Computed values

Task: estimate the DFT-r2SCAN result for orthorhombic GaAg₄NaO₄ in C222₁.
Answer: volume per atom 15.2 A^3/atom

Q: What does PBE+U give for triclinic Mn₂NiSbO₆ in P1?
A: The volume per atom is 11.5 A^3/atom.